InGa3AsN3 (Pm, #6) by LDA (remark: doubtful: it includes the strain energy of another functional's geometry) => InGa3As4–InGa3N4 mixing energy (Pm endmembers as reference) 156.9 meV/atom